Calculated properties

tetragonal Nb$_3$B$_2$ [P4/mbm, No. 127] by AM05 → density of states N(E) averaged over approximately E$_F$ ± 0.4 eV 0.328 states/eV per atom
trigonal Zr$_2$S$_3$Te [P3m1, No. 156], neutral S vacancy defect (Vac$_\text{S}$) (site 1 of 3), 24-site supercell by PBE+D3(BJ) → density of states N(E) averaged over approximately E$_F$ ± 0.4 eV 0.383 states/eV per atom
tetragonal BaMg$_4$Si$_3$ [P4/mmm, No. 123] by PBEsol → density of states N(E) averaged over approximately E$_F$ ± 0.4 eV 0.192 states/eV per atom
hexagonal HfZrN$_2$ [P$\bar{6}$m2, No. 187], substitutional vanadium on the Zr site, 1 in every 9 substituted by PBEsol → density of states N(E) averaged over approximately E$_F$ ± 0.4 eV 0.283 states/eV per atom
hexagonal tungsten monophosphide (10$\bar{1}$0) [P6$_3$mc, No. 186], 10.4 Å thick by PBEsol → density of states N(E) averaged over approximately E$_F$ ± 0.4 eV 0.522 states/eV per atom
TaWB2 [R-3m], neutral W vacancy, 28-atom cell by PBE → density of states N(E) averaged over approximately E$_F$ ± 0.4 eV 0.298 states/eV per atom
monoclinic Co$_2$NiSn$_2$S$_2$ [C2/m, No. 12] by PBE → density of states N(E) averaged over approximately E$_F$ ± 0.4 eV 0.624 states/eV per atom, DOS spin polarization near E$_F$ 1.71 %, maximum local spin moment 0.312 Bohr magnetons
monoclinic Pt$_3$PdSi$_4$ [Pm, No. 6] by PBEsol+SOC → density of states N(E) averaged over approximately E$_F$ ± 0.4 eV 0.263 states/eV per atom
rhombohedral CGe$_2$Si$_5$ [R3m, No. 160], substitutional Ga on the Ge site (Ga$_\text{Ge}$) (site 2 of 2), 1 in every 8 substituted by PBEsol → density of states N(E) averaged over approximately E$_F$ ± 0.4 eV 0.136 states/eV per atom
NbO [Pm-3m] by PBE → density of states N(E) averaged over approximately E$_F$ ± 0.4 eV 0.398 states/eV per atom
PbSnTe2 [Pmma] by PBE → density of states N(E) averaged over approximately E$_F$ ± 0.4 eV 0.125 states/eV per atom
Ti3C2Ge [P63/mmc], Zr substituting for Ti (6-fold site), 1 in 24 by PBE → density of states N(E) averaged over approximately E$_F$ ± 0.4 eV 0.299 states/eV per atom
tetragonal RuPd$_2$NiGe$_2$ [P$\bar{4}$m2, No. 115], substitutional Fe on the Pd site (Fe$_\text{Pd}$), 1 in every 8 substituted by PBE → density of states N(E) averaged over approximately E$_F$ ± 0.4 eV 0.659 states/eV per atom, DOS spin polarization near E$_F$ -16.78 %, total magnetic moment per cell 4.302 Bohr magnetons, maximum local spin moment 2.877 Bohr magnetons
hexagonal TiMoS$_2$Te$_2$ [P$\bar{6}$m2, No. 187], substitutional P on the S site (P$_\text{S}$), 1 in every 8 substituted by rev-vdW-DF2 (remark: doubtful) → density of states N(E) averaged over approximately E$_F$ ± 0.4 eV 0.578 states/eV per atom
monoclinic In$_2$Ga$_4$AsSb$_5$ [Pm, No. 6], substitutional Si on the In site (Si$_\text{In}$) (next to 4 Sb), 1 in every 4 substituted by LDA (remark: doubtful) → density of states N(E) averaged over approximately E$_F$ ± 0.4 eV 0.134 states/eV per atom
trigonal Cu$_2$SSe [P3m1, No. 156], neutral S vacancy defect (Vac$_\text{S}$) (site 1 of 3), 36-site supercell by LDA → density of states N(E) averaged over approximately E$_F$ ± 0.4 eV 0.408 states/eV per atom